First-principles data

Formula; Symmetry; Case; Method; Ionization potential [eV]
Ag4SeTe; #7; (010) facet, slab thickness = 8.7 Å; DFT-PBEsol; 4.81